intermetallic RuIr3 (space group P63/mmc) by MACE-MPA-0 (machine-learned potential) → cell volume per atom 14 Å^3/atom
gadolinium orthotantalate (space group P2/c), hafnium substitutional on tantalum, dopant: Hf, 12.5% by DFT (r2SCAN) → total magnetic moment per cell 55 μB, maximum site-projected spin moment 6.748 μB
MgHgZn2Se4 (magnesium mercury zinc selenide) (space group I-42m) by DFT-PBEsol → directionally averaged hole effective mass (harmonic mean) 0.223 m_e
RuAuZn2 (space group P4/mmm), neutral Au vacancy, 32-atom cell by DFT-PBEsol → D(E) averaged from about 0.4 eV below to about 0.4 eV above E_F 0.456 states/eV per atom
intermetallic AgCu2 (space group P3112) by AM05 → D(E) averaged from about 0.2 eV below to about 0.2 eV above E_F 0.241 states/eV per atom
Rb2NiS2 (rubidium nickel sulfide) (space group Immm), arsenic substitutional on sulfur, dopant: As, 6.25% by hybrid DFT (HSE06) → cell parameter a 3.472 Å, length of lattice vector b 7.376 Å, c lattice constant 9.902 Å, mean distance between the dopant and its 2 nearest neighbours 2.286 Å, change in cell volume per atom 1.086 %
ZrSSe (space group Pmn21) by DD-RSH-CAM → calculated largest E_g near the Fermi energy 1.466 eV, calculated HOMO-LUMO energy gap ΔE_HL 1.466 eV [measured: ZrSSe (P-3m1): band gap = 1.46 eV (single crystal, n-type, approximate)]
Ni3Au2In2 (space group R-3m), (0001) surface, 20.0 Å film by DFT (LDA) → calculated band-gap energy 0.0 eV
intermetallic SrZn3 (space group C2/m), (100)-oriented surface, thickness t = 6.1 Å by BEEF-vdW (remark: doubtful: it includes the strain energy of another functional's geometry) → specific surface energy 0.6 J/m2
Ni2SnSb (nickel tin antimonide), (010) film, approximately 10 Å thick, indexed in the ordered unit cell, with In on the outermost Sn sites by HISS → D(E) averaged from about 0.2 eV below to about 0.2 eV above E_F 0.349 states/eV per atom
CrGa2AlO6 (space group R3), Sn substituting for Cr, 1 in 4 by DFT (r2SCAN) → cell parameter a 4.978 Å, c lattice constant 13.46 Å, mean distance between the dopant and its 6 nearest neighbours 2.059 Å, change in cell volume per atom 2.748 %
aluminium oxide (space group Cm), neutral aluminum monovacancy, supercell of 30 atoms by DFT (r2SCAN) (remark: doubtful) → maximum site-projected spin moment 0.793 μB
Zn4P6N12Se (space group I-43m), neutral nitrogen monovacancy, vs. pure elements, 46 atoms/cell by DFT (LDA) (remark: doubtful: it includes the strain energy of another functional's geometry) → E_f 4.4 eV
MgCd2O3 (magnesium cadmium oxide) (space group Cmc21), (100)-oriented surface, thickness t = 10.5 Å by SevenNet-l3i5+D3(BJ) (machine-learned potential) → specific surface energy 1.0 J/m2
intermetallic Pd2AuCu2 (space group C2/m), (001)-oriented surface, thickness t = 12.9 Å by DFT-PBEsol → calculated band-gap energy 0.0 eV
H2P2ZrO6 (space group P-3), sheet, 2 layers by r2SCAN+D3(BJ) → E_vac − E_VBM 7.1 eV